r2SCAN predicts that rhombohedral Hg1 O8 Sr4 Zn3 (R$\bar{3}$m, no. 166) has an atomic volume of 19.3 Å3/atom.